{"formula": "Pca2_1 ZrO₂ (101) slab in vacuum (8 cation layers)", "case": "polar c axis, F⁻ adsorption on the positive face and H⁺ adsorption on the negative face, 1 of each per 37 Å² surface cell", "xc": "r2SCAN+rVV10", "remark": "not checked against measurements", "avg. bond length (cation layer no. 7 from the +P surface) [Å]": 2.140, "avg. bond length (cation layer no. 8 from the +P surface) [Å]": 2.078}
{"formula": "Pca2_1 Hf₀.₅Zr₀.₅O₂ (101) slab in vacuum (8 cation layers)", "case": "spontaneous polarization along c, Hf/Zr/Hf/Zr plane sequence, 2 OH⁻/37 Å² added to the + face, 2 H⁺/37 Å² to the − face", "xc": "r2SCAN+rVV10", "remark": "not checked against measurements; it may have no barrier to the lower form; only metastable", "avg. bond length (cation layer no. 7 from the +P surface) [Å]": 2.119, "avg. bond length (cation layer no. 8 from the +P surface) [Å]": 2.061}
{"formula": "a free-standing (101) film of 8 cation layers cut from polar orthorhombic (Pca21) HfO2", "case": "polar axis c, at -3% biaxial strain, bare, faces named by its polarization as cut", "xc": "r2SCAN+rVV10", "remark": "not checked against measurements; the film left that phase as it relaxed, and what it became depends on the search", "avg. bond length (cation layer no. 7 from the +P surface) [Å]": 2.099, "avg. bond length (cation layer no. 8 from the +P surface) [Å]": 2.051}